Simulation summary

Crystal	Symmetry	Case	Functional	Remark	Result
clean rutile SnO₂(110)	-	ordered monolayer of the phosphonic acid C7H9O3P (R-PO(OH)2 → RPO3H* + H*, R = benzyl, H* on a surface anion), areal density 2.33 nm⁻², 1-molecule supercell	rev-vdW-DF2	not checked against measurements; sensitive to the slab's thickness; protons moved, so the layer isn't quite the equation's product	ΔE_rxn per molecule (vs uncoated surface + gas, negative if favourable) -3.99 eV; areal reaction energy ΔE/A (uncoated surface and gas as reference, ΔE < 0 favorable) -9.3 eV/nm²
dissociation of adsorbed MoOF₄ into adsorbed MoOF₃ and F on Al-precovered Mo(110) (14.3 Al atoms per nm²)	-	1.12 nm² of surface per periodic cell	harmonic transition-state theory on optB88-vdW//rev-vdW-DF2	the same calculation in rev-vdW-DF2 missed its lab check on clean surfaces' barriers; may be too fast, as any rise to the separated fragments isn't counted	common logarithm of the reaction probability per molecule striking the surface from the gas at 300 °C 0.0
hydroxylated monoclinic HfO2(001), with 7.6 bridging OH per nm², then modified (added HCl: 5.7 per nm²)	-	recoil ejection of Cl from the surface, kick along the outward normal to the Cl atom, which has no covalent bonds to the surface and is outermost, 1.06 nm² cell at 0 K	r2SCAN molecular dynamics	not checked against measurements; it's an ion on the surface but leaves neutral, so this includes moving an electron	threshold recoil energy 5.45 eV; threshold recoil energy normalized to the frozen-atom removal energy 0.99
sapphire (aluminium oxide)	-	germanium-on-aluminum substitution complexed with a zirconium-on-aluminum substitution, charge +1, spin 1/2, about C3 symmetry, nucleus: Zr with 6 O at 2.04 to 2.08 Å, part of the defect, 2.74 Å from the atom with the most spin	DD-PBE0 on HSE06 geometries	this charge is never the stable one; the isotropic part lacks core polarization	anisotropic component (A∥ − A_iso)/2 of the ⁹¹Zr hyperfine tensor -1.66 MHz
surface reaction (CH₃)₂NNH₂* → CH₃N(CH₂)NH₂* + H* over Rh(111) at a Me-amd coverage of 2.5 per nm²	-	1.57 nm² cell, Me-amd: N,N'-dimethylacetamidinate	rev-vdW-DF2	this method missed its lab check on clean surfaces' barriers	barrier height from the adsorbed reactant to the transition state 0.63 eV
pristine Pt(111)	-	ordered monolayer of the carboxylic acid C7HF5O2 (R-COOH → RCOO* + ½ H2, R = pentafluorophenyl), areal density 3 nm⁻², 1-molecule supercell	rev-vdW-DF2	not checked against measurements	ΔE_rxn per molecule (vs uncoated surface + gas, negative if favourable) -0.56 eV; areal reaction energy ΔE/A (uncoated surface and gas as reference, ΔE < 0 favorable) -1.7 eV/nm²; WF of the uncoated surface 5.98 eV
a-GaZnO (Ga:Zn = 1:1)	-	O atom (neighbours Zn at 1.95 Å (which has 4 O), Ga at 1.97 Å (4 O), Zn at 2.00 Å (4 O), Ga at 2.01 Å (4 O); 2.06 Å from the defect) at an O vacancy (charge +2; the missing O was bonded to 1 Ga and 2 Zn; nearest metals Ga at 1.8 Å, Zn at 2.1 Å, Zn at 2.2 Å, Ga at 3.2 Å and Zn at 3.5 Å)	r2SCAN with half a core hole	such values missed their lab check; a learned potential made the glass	O K-edge XANES onset shift (same atom, with defect minus without) 1.16 eV; shift of the intensity-weighted mean energy of the O K-edge absorption vs. the same atom with the defect absent -0.04 eV
a shorted capacitor of wurtzite Al0.86Sc0.14N (0001) between N-ended NbN(111) electrodes	-	8 cation planes thick, ordered alloy with zigzag chains of the rarer cation, rock-salt NbN strained to fit the film, single domain	LDA on r2SCAN+rVV10 geometries	the same calculation in r2SCAN+rVV10 missed its lab check; an electrode reconstructed; an interface reacted; includes any change in the interface's bonding	n-type Schottky barrier for P away from the electrode relative to P toward it 0.56 eV
amorphous In-Ga-Zn-O (In:Ga:Zn = 2:1:2)	-	Ga atom (with a share of the trapped electrons; neighbours O at 1.91, 1.96 and 2.01 Å; nearest metal In at 2.78 Å; 1.56 Å from the defect) at an O vacancy with one H 2.2 Å away (charge -1; as H on metal; the missing O was bonded to 3 In and 1 Ga; the metals nearest to the vacant site are Ga at 1.6 Å, In at 2.2 Å, In at 2.5 Å, In at 2.5 Å and Ga at 3.4 Å)	LAK ΔSCF on r2SCAN geometries	not checked against measurements; a learned potential made the glass; it may ionize in a larger cell; metals trap two of the electrons, and in HSE06 such forms are almost never as stable as charge +1; without the cell's charged background, about 0.2 eV higher per unit of positive charge	Ga 2p binding energy relative to the average for gallium in the defect-free film -0.44 eV
bare Cu(111) surface	-	reaction C5H5* → C5H4* + H* (ligand's decomposition on a metal; following CpH → C5H5* + H), cell cross-section 0.88 nm² parallel to the surface	transition-state theory on r2SCAN+rVV10	-	log10 of the rate constant in s⁻¹ at 100 °C -10.1; log10 of the rate constant in s⁻¹ at 200 °C -5.2; log10 of the rate constant in s⁻¹ at 300 °C -2.0; log10 of the rate constant in s⁻¹ at 400 °C 0.3
AlAs	F-43m	recoiling Al atom, bonded to 4 As, 144-atom cell at 0 K, kicked along [-1 -0.72 0.65], 11° from pointing at a bonded neighbour, on a line that passes 0.5 Å from the As atom 2.4 Å ahead, one trajectory after a recoil of 22.6 eV	r2SCAN molecular dynamics	-	PE at 405.6 fs, referenced to the perfect lattice 14.12 eV; PE at 611.2 fs, referenced to the perfect lattice 13.10 eV; PE at 913.08 fs, referenced to the perfect lattice 11.70 eV
zinc blende indium(III) antimonide	F4̄3m, no. 216	potassium at an interstitial site	r2SCAN+rVV10	-	Q_Bader(K), q = +1 0.66 e
Mn_4/Si(100)-p(2×2), clean, asymmetric dimers	-	lowest-energy geometry found, no chemical reaction with the support	r2SCAN+rVV10	this method missed its lab check; its magnetic state differs between methods; the flat form isn't level	cluster binding energy per atom with respect to atoms in vacuum (> 0 if bound) 3.17 eV
bare bixbyite Sc2O3(111)	-	reaction Sc(CH3COO)* + CH3COOH(g) → Sc(CH3COO)2* + H* (on O) at a top Sc atom (originally bonded to 5 O), 1.67 nm² cell	HSE06-D3(BJ)//r2SCAN+rVV10	not checked against measurements; a state may be metastable	energy of reaction for ligand uptake -2.14 eV
wurtzite aluminum nitride	P6₃mc, no. 186	hafnium-on-aluminum substitution complexed with hydrogen at an interstitial site, charge -1, spin 1/2, about C1 symmetry, nucleus: Hf with 1 H at 1.86 Å and 4 N at 2.03 to 2.15 Å, part of the defect and with the most spin	hybrid DFT (HSE06)	hardly checked against measurements for such a metal; the orbital term is left out, and may be large; the isotropic part lacks core polarization	Hf-177 isotropic HFCC 112 MHz; axial part (A∥ − A_iso)/2 of the ¹⁷⁷Hf hyperfine tensor 23.8 MHz
Co diffusion along the coincidence interface of Cu(111) with two sheets of graphene	-	12:13 surface unit cell match, twist angle 16.1°, graphene strain -1.5% and -1.5%	r2SCAN+rVV10	the same calculation in r2SCAN missed its lab check; an idealized interface	energy of substitutional Co above the most favourable Co configuration there 0.00 eV; energy of substitutional Co paired with an Cu-site vacancy, relative to the lowest-energy Co state there 0.94 eV; interstitial or interstitialcy Co defect energy, with the most stable Co state there as zero 0.77 eV
C	Fd-3m	interstitial Cu, charge -2, 1 unpaired electron, no free-carrier scattering, 1e20 defects/cm³	r2SCAN + T-matrix and Boltzmann transport	this method missed its lab check on dopants that give free carriers; leaves out scattering by the defect's spin or reorientation	average inverse relaxation time for phonon-defect scattering at 4 THz (force-constant change ΔK only) 1.8 ns⁻¹; average inverse relaxation time for phonon-defect scattering at 6 THz (force-constant change ΔK only) 12 ns⁻¹; average inverse relaxation time for phonon-defect scattering at 8 THz (force-constant change ΔK only) 51 ns⁻¹; average inverse relaxation time for phonon-defect scattering at 12 THz (force-constant change ΔK only) 200 ns⁻¹; average inverse relaxation time for phonon-defect scattering at 16 THz (force-constant change ΔK only) 260 ns⁻¹; average inverse relaxation time for phonon-defect scattering at 24 THz (force-constant change ΔK only) 200 ns⁻¹
a 5-atom Mg cluster on Ta(110)	-	lowest form found, unreacted with the surface	DFT (PBEsol)	the same calculation in r2SCAN+rVV10 missed its lab check	cluster binding energy per atom vs. separated adatoms on the surface (positive = bound) 0.01 eV; formation energy per metal atom (reference: bulk metal) -0.44 eV; cluster binding energy per atom with respect to atoms in vacuum (> 0 if bound) 2.16 eV; E_3 + E_2 − EN (adsorbed clusters, N the total number of atoms) 0.14 eV
silicon (space group Fd-3m) substitutionally doped with titanium to 7.7×10²⁰ atoms/cm³ (1.56 atomic percent)	-	neutral dopants in a periodic supercell, undoped r2SCAN lattice parameters, without SOC	HSE06 on r2SCAN geometries	not checked against measurements	mean energy of the second-lowest Ti d level in the conduction band above the valence band edge 2.25 eV; lower edge of the second-lowest Ti d resonance in the conduction band relative to the valence band maximum 2.20 eV; E_top(second-lowest Ti d level, in CB) − E_VBM 2.29 eV; occupation of the second Ti d level from the bottom within the conduction band 0.0 %; percentage of the second-lowest Ti d level in the conduction band residing on the Ti atom 40 %
F-doped α-Ga₂O₃ (space group R-3c), 1.04% F on the O sublattice, 6.5×10²⁰ cm⁻³	-	neutral dopants in a periodic supercell, undoped r2SCAN lattice parameters, without SOC	TASK on r2SCAN geometries	the same calculation in HSE06 missed its lab check	m*_opt (undoped host, rigid bands, same electron concentration) 0.388 mₑ; ħω_p (unscreened, undoped host in the RBA, equal electron density) 1.52 eV
BN	F-43m	recoiling N atom, bonded to 4 B, 184-atom cell at 0 K, kicked about 3° off [-1-1-1], 3° from pointing at a bonded neighbour, on a line that passes 0.1 Å from the B atom 1.6 Å ahead, one trajectory after a recoil of 97.2 eV	RPBE on r2SCAN geometries	not checked against measurements	excess potential energy ΔE_pot over the pristine lattice at the trajectory's highest-energy snapshot 65.45 eV
amorphous In-Ga-Zn-O (In:Ga:Zn = 1:4:1)	-	In atom (bonded to 5 O; to 6 O without the defect; 3.90 Å from the defect) at an O vacancy holding one H (charge -1; as H on metal; the missing O was bonded to 1 In, 2 Ga and 1 Zn; nearest metals Ga at 1.7 Å, Zn at 2.1 Å, In at 2.3 Å, Ga at 2.6 Å and Ga at 3.4 Å)	DFT (r2SCAN)	not checked against measurements; a learned potential made the glass; metals trap two of the electrons, and in HSE06 such forms are almost never as stable as charge +1; includes a lasting rearrangement of the glass; without the cell's charged background, about 0.2 eV higher per unit of positive charge; with the core hole its sign may differ	initial-state In 1s core-level shift (CLS) from the mean In binding energy in the defect-free film 0.15 eV; ΔEB(In 1s, initial state) with respect to the same site in the defect-free cell 0.08 eV
clean NiAl(110)	-	ordered monolayer of the phosphonic acid C12H24F3O3P (R-PO(OH)2 → RPO3H* + ½ H2, R = 12,12,12-trifluorododecyl), areal density 2.89 nm⁻², 1-molecule supercell	r2SCAN+rVV10 on rev-vdW-DF2 geometries	this kind of calculation missed its lab check; such changes were mostly too negative	WF shift vs. uncoated substrate -1.22 eV
gas-phase dissociative ionization e⁻ + SeMe(OtBu) → SeMe + OtBu⁺ (rearranged) + 2 e⁻	-	-	CCSD(T)//ωB97X-D3(BJ)	not checked against measurements	thermochemical threshold at 0 K 8.31 eV
zinc-blende GaP	F-43m	Ti on Ga's site, charge 0, spin 1/2, about D2 symmetry, nucleus: P with 4 Ga at 2.36 Å, 5.96 Å from the atom with the most spin, mean of 4 alike	PBEsol on HSE06 geometries	another electronic state than HSE06's; the isotropic part lacks core polarization; in a test radical the isotropic part was over 25% off the all-electron value	A_iso(³¹P) 5.44 MHz; b(³¹P) (A∥ = a + 2b) 0.45 MHz
reaction Hf(CH3O)(MeCp)2(NH3)* → Hf(CH3O)(MeCp)2* + NH3* on Hf/N-terminated HfN(100)	-	-	r2SCAN+rVV10//rev-vdW-DF2	the same calculation in rev-vdW-DF2 missed its lab check	barrier height from the adsorbed reactant to the transition state 1.11 eV
unsupported 6-cation-layer ZrO₂ (1̄11) slab cleaved from the monoclinic P21/c phase	-	with 2 H2O taken up on each face, doped with 2 N for O and 1 O vacancy per 44 Å² cell, dopants in the outermost cation layer	r2SCAN+rVV10	not checked against measurements	mean number of cations bound to NH2 2; mean bond length of NH2 2.33 Å; mean Bader charge of NH2 -0.64 e; minimum N–N separation 3.66 Å; minimum distance between N and the oxygen vacancy 3.37 Å; bond-vector change averaged over bonds far from the dopants 0.00 Å
amorphous Al2O3 on amorphous In3GaZn2O8	-	O atom (bonded to 1 Al at 1.87 Å, 1 Zn at 1.93 Å and 1 In at 2.11 Å; 2.1 Å from the defect's centre; 0.6 Å into the amorphous In3GaZn2O8 from the interface) at an In vacancy with added H (charge +1; spin moment 1 μB; 1.6 Å into the amorphous In3GaZn2O8 from the interface) in a stack	hybrid DFT (HSE06)	one small model of the interface; the passivant doesn't stay bonded at the defect	ground-state intrinsic atomic orbital (IAO) charge on the oxygen atom -1.01 e
shorted metal-ferroelectric-metal structure of Pca2_1 Hf₀.₅Zr₀.₅O₂(001) with Ta-terminated TaN(111) as top and bottom electrodes	-	8 cation planes across the film, ordered alloy, misfit taken up by straining the rock-salt TaN, abrupt single-domain approximation, P measured from cubic fluorite, 1/2 H inserted per terminal cation at the top interface, upward polarization	PBEsol with a finer k-mesh on r2SCAN+rVV10 geometries	the same calculation in HSE06 missed its lab check; an electrode reconstructed	n-type Schottky barrier with polarisation pointing away from the interface 0.84 eV; Schottky barrier for electrons ΦBn (P toward the contact) 0.87 eV; hole barrier height for polarization directed away from the interface 3.23 eV; hole Schottky barrier height with polarization pointing toward the interface 3.20 eV
a-InGaO (In:Ga = 1:1)	-	O atom (bonded to 2 In and 1 Ga at 1.91 to 2.12 Å) (the higher in coupling of 2 such), defect-free, melt-quenched sample 8	r2SCAN with semicore states	such values missed their lab check; a learned potential made the glass; the sign means little, as η is near 1	C_Q(¹⁷O) 3.90 MHz
Te-doped InAlP₂ (P4̅m2), 6.25% Te_P, 1.4×10²¹ cm⁻³	-	periodically doped ordered alloy, neutral impurities, r2SCAN cell parameters from before doping, excluding SOC	HSE06 on r2SCAN geometries	not checked against measurements	conduction valley energy at k = 0.21·Z (from Γ) relative to the CBM in the undoped host 0.135 eV; change in the conduction valley energy at 0.21 of the Γ→Z path relative to the band edge due to doping 0.073 eV; energy of the R-point conduction-band valley above the conduction-band minimum (undoped host) 0.323 eV; Δ(ER − E_CBM) of the conduction valley at R on doping 0.103 eV
α-Ga2O3 (R-3c) with Ti on 3.12% of the Ga sites (1.3×10²¹ cm⁻³)	-	periodic array of neutral dopants, at the undoped r2SCAN lattice, site symmetry 1, no spin-orbit coupling	HSE06 on r2SCAN geometries	not checked against measurements; another form is close in energy, and other methods may prefer it; other states lie between the host-like edges	calculated occupied–unoccupied gap of the doped cell on the sampled k-grid 1.365 eV